First-principles data

α-cristobalite SiO2(101) surface with 4.9 single silanol groups per nm², band of the Si-O stretch of OH bonded to Si (2 modes per cell) at the reacting site before the step Mg-O-H* + Hf(NMe2)4 → Mg-O-Hf(NMe2)3* + HNMe2 (earlier: MgCp2 binds at O-H and loses Cp as CpH, then H2O replaces the grafted group's Cp with OH, releasing CpH), simulation cell of 1.6 nm² by r²SCAN+rVV10 (remark: such values missed their lab check in r2SCAN+rVV10; other bonds also changed, which the equation doesn't show) => lowest harmonic frequency in the band 889 1/cm, harmonic vibrational frequency of the band's highest mode 910 1/cm
Si(100)-(2×1), with one H on each dimer atom, band of the C-H stretch of CH2 bonded to C and N (the 2nd highest in wavenumber of 4 such; 3 modes per cell) at the reacting site after the step Si-H* + Hf(NEt2)4 → Si-Hf(NEt2)3* + HNEt2, 1.2 nm² cell by r²SCAN+rVV10 (remark: the product may have lower forms) => lowest harmonic frequency in the band 2941 1/cm, harmonic vibrational frequency of the band's highest mode 2967 1/cm
clean Ru(0001), band of the bend of CH bonded to two C and N (the higher in wavenumber of 2 such; 2 modes per cell) at the reacting site after the step SiH3(NiPr2) → SiH3* + NiPr2*, simulation cell of 1.0 nm² by r²SCAN+rVV10 (remark: such values missed their lab check in r2SCAN+rVV10; the product may have lower forms) => lowest harmonic frequency in the band 1331 1/cm, harmonic vibrational frequency of the band's highest mode 1338 1/cm